Computed values

According to HSE06, Cl substituting for P in TaCo2P2 in P-3m1 (1 in 12) has a substitution energy of 3.83 eV.
At the PET-OMat-S (machine-learned potential) level, a Cl-for-As substitution in cadmium diarsenide (CdAs2) in I4122, #98 (1 out of 16) shows a substitution energy of 0.08 eV.
At the r2SCAN+SOC level, Sc substituting for Y in YPdZn in P31m (1 in 9) (remark: doubtful: it includes the strain energy of another functional's geometry) shows a substitution energy of 0.24 eV.
According to PET-OMat-S (machine-learned potential), a Mn-for-As substitution in luzonite Cu3AsS4 (1 out of 5) has a substitution energy of -1.14 eV.
At the HSE06 level, a Sn-for-Fe substitution in L12-ordered Fe3Pt (1 out of 24) (remark: doubtful: the cells may differ in a second way, such as a distortion that only some of them made, so their differences needn't come from the stated change) shows a substitution energy of -1.17 eV.
According to MACE-MPA-0 (machine-learned potential), a Pb-for-Bi substitution in a sheet of MgBi2Te4 (1 out of 8) has a substitution energy of -0.06 eV.
At the LDA level, an As-for-S substitution (site 2 of 3) in a sheet of HfPt2S3Se3 (1 out of 9) (remark: doubtful: it includes the strain energy of another functional's geometry) shows a substitution energy of 0.80 eV.
At the HSE06 level, a Ge-for-Ga substitution (site 1 of 3) in Sr2Pt3AuGa4 in C222, #21 (1 out of 12) shows a substitution energy of 0.21 eV.
According to optB88-vdW, a Li-for-Al substitution in B2 rhodium aluminide (1 out of 16) (remark: doubtful: it includes the strain energy of another functional's geometry) has a substitution energy of 0.29 eV.
At the vdW-DF3-opt1 level, an In-for-Pb substitution (site 2 of 2) in LiIrPb2O6 in R3, #146 (1 out of 8) (remark: doubtful: it includes the strain energy of another functional's geometry) shows a substitution energy of -0.79 eV.
At the MACE-MPA-0 (machine-learned potential) level, C substituting for Si in MgCu2SiSe4 in Pmn21 (1 in 4) shows a substitution energy of 3.91 eV.
According to MACE-MPA-0+D3(BJ) (machine-learned potential), a N-for-O substitution in orthorhombic antiperovskite Ba3SiO (1 out of 8) has a substitution energy of 4.17 eV.
At the HSE06 level, C substituting for Sn in Si4Ge3Sn in C2 (1 in 6) shows a substitution energy of 0.68 eV.
According to N12, a Hf-for-Sc substitution in ScNi2Ge2 in I4/mmm, #139 (1 out of 5) (remark: doubtful: it includes the strain energy of another functional's geometry) has a substitution energy of 0.12 eV.
At the PET-MAD-S 1.6 (machine-learned potential) level, Na substituting for Hg in Cu2HgSnTe4 in I-42m (1 in 4) shows a substitution energy of -1.09 eV.
According to PET-OMat-S (machine-learned potential), a Sn-for-Bi substitution in Pt5GaBi in P4/mmm, #123 (1 out of 4) has a substitution energy of -0.92 eV.
At the r2SCAN level, a Ta-for-Y substitution in AlB2-type yttrium diboride in P6/mmm, #191 (1 out of 8) shows a substitution energy of -0.49 eV.
At the r2SCAN+SOC level, a Zr-for-Ti substitution in Nb3TiC2Ge2 in P3m1, #156 (1 out of 4) (remark: doubtful: it includes the strain energy of another functional's geometry) shows a substitution energy of 0.02 eV.
At the HSE06 level, a Cr-for-Mn substitution (7-fold site) in manganese selenide (MnSe) in Pmm2, #25 (1 out of 12) (remark: doubtful: it includes the strain energy of another functional's geometry) shows a substitution energy of 0.41 eV.
According to PBEsol, a vanadium-for-W substitution (site 2 of 2) in tungsten mononitride (WN) in P63mc, #186 (1 out of 16) has a substitution energy of -1.90 eV.
At the PBEsol level, a B-for-Ge substitution in copper cadmium germanium sulfide (Cu2CdGeS4) in I-42m, #121 (1 out of 4) shows a substitution energy of 0.37 eV.
At the r2SCAN+rVV10 level, Cd substituting for In in La6In2C in Fm-3m (1 in 8) shows a substitution energy of 1.01 eV.
According to PBEsol, a Mn-for-Pd substitution in L12 FePd3 in Pm-3m, #221 (1 out of 24) has a substitution energy of 0.21 eV.
At the PBEsol+D3 level, Te substituting for P (8-fold site) in Sr2HgP2 in Cmc21 (1 in 12) (remark: doubtful: it includes the strain energy of another functional's geometry) shows a substitution energy of 0.16 eV.